Within DFT-HSE06, vanadium on Mo's site in free-standing monolayer MoS2 (2H) under 4% biaxial tension (remark: a hybrid suits the metal reservoir poorly; a lower bound, as the guest's own compounds aren't counted; not checked against measurements) is found to have a formation energy of the neutral defect under Mo-rich conditions, with μ_V referenced to bcc V of 0.06 eV and a formation energy of the neutral defect under S-rich conditions, with μ_V referenced to bcc V of -2.72 eV.
La on W's site in free-standing monolayer 2H-WSe2 was studied in r2SCAN+rVV10 (remark: a lower bound, as the guest's own compounds aren't counted; not checked against measurements), where its formation energy when neutral (W-rich, with La from double-hcp La) equals 0.92 eV and its formation energy when neutral (Se-rich, with La from double-hcp La) equals -0.71 eV.